Calculated properties

compound  space group  case  theory  result
CsCl-type CoAl(110) slab  -  10.1 Å thick film  PBE  average nearest-neighbor distance 2.439 angstrom; film thickness measured between the outermost atomic centers 8.270 angstrom; smallest interatomic separation 2.400 angstrom
BaCaZr2O6  Fm-3m, no. 225  -  MACE-MPA-0+D3(BJ) (machine-learned potential)  ΔHf -3.38 eV atom⁻¹
Co3NiCu2(100) slab  C2/m, no. 12  8.3 Å thick film  PBE  N(E) within ~0.2 eV of EF 1.321 states/eV per atom; spin polarization ratio near the Fermi energy -73.31 %; maximum local spin moment 1.830 μ_B
W6C5  C2/m  -  r2SCAN  smallest interatomic separation 2.128 angstrom